Simulation summary

TiNbSiGe [Cmm2]; PET-OMAD-S (machine-learned potential); formation energy from the elements -0.46 eV atom⁻¹